Computed values

hybrid DFT (HSE06) gives the (010) surface of Mg6InBi5 (P-1) (6.5 Å film) a work function of 4.1 eV.